Computed values

According to r2SCAN+rVV10, La₂Cl₅ (P2₁/m) (at a temperature of 600 K) has a median velocity of phonons carrying heat along the best-conducting direction of 1.7 km s⁻¹ and a κ-weighted median phonon lifetime for transport along the most conductive direction of 4.7 ps.
At the DFT-r2SCAN level, Nb₂InC MAX phase shows a temperature coefficient of resistance (TCR) at 300 K of 0.40 % per K, an electrical resistivity at 77 K of 2.8 μΩ-cm, a ρ_wire (8 nm, 300 K, best of three axes) of 33 μΩ-cm, a 300 K current-weighted mean free path of conduction electrons of 6.5 nm, a Drude momentum relaxation time at 300 K of 11 fs and an electron thermal conductivity ke at 300 K (WF law) of 31 W m⁻¹ K⁻¹.
At the DFT-HSE06 level, p-type carriers in NdAgPb (P6₃mc) shows a Seebeck coefficient (1e+18 cm⁻³ doping, 600 K) of -26 μV/K, a Seebeck coefficient (1e+19 cm⁻³ doping, 600 K) of -25 μV/K, a Seebeck coefficient (1e+20 cm⁻³ doping, 600 K) of -22 μV/K and a Seebeck coefficient (1e+21 cm⁻³ doping, 600 K) of 18 μV/K.
According to HSE06 with spin–orbit coupling, Hf₂ZrPd₄Sb₄ (I4̄2m) has an undoped electrical conductivity over relaxation time at 600 K of 0.00087 ×10¹⁸ per Ω m s and an undoped electrical conductivity over relaxation time at 900 K of 0.041 ×10¹⁸ per Ω m s.
According to DFT-r2SCAN, RbB₃O₅ (P2₁2₁2₁) has a frequency of the most intense IR-active phonon of 964 1/cm, an IIR of the strongest band of 771 km/mol, a sum of IR intensities of 7393 km/mol and a highest polar longitudinal optical phonon frequency of 1497 1/cm.
According to DFT-HSE06, electrons in the conduction band of PrOBr (P4/nmm) has a Seebeck coefficient (1e+18 cm⁻³ doping, 900 K) of -782 μV/K, a Seebeck coefficient (1e+19 cm⁻³ doping, 900 K) of -584 μV/K, a Seebeck coefficient (1e+20 cm⁻³ doping, 900 K) of -389 μV/K and a Seebeck coefficient (1e+21 cm⁻³ doping, 900 K) of -209 μV/K.
According to DFT-r2SCAN, KLi₆IrO₆ (R3̄m) has a theoretical VBM–CBM gap of 0.40 eV.
At the DFT-r2SCAN level, Pt₂Sn₃ (P6₃/mmc) shows an electron-phonon coupling strength of 0.42, a percentage of the electron-phonon coupling constant λ from the three lowest branches of 34 %, a SC transition temperature (Tc) of 0.21 K, an anisotropic Tc of 0.23 K, a McMillan Tc of 0.25 K and an Allen–Dynes Tc of 0.25 K.